Formula, Theory, Remark, 0 K thermochemical limit for the reaction [eV]
gas-phase ion-pair dissociation e⁻ + CClI → CCl⁺ + I⁻ + e⁻, r²SCAN-D4//ωB97X-D3(BJ), not checked against measurements, 8.12